Calculated properties

1. monoclinic TiTaV2O8 in P2/m, #10: PW91 (remark: doubtful: it includes the strain energy of another functional's geometry) energy of mixing from TiV3O8 and TiTa3O8 in the P2/m structure -53.30 meV/atom
2. monoclinic TiTa2VO8 in P2/m, #10: PET-OMat-S (machine-learned potential) (remark: doubtful: the cell and its end members may not have kept one structure) energy of mixing from TiV3O8 and TiTa3O8 in the P2/m structure -150.8 meV/atom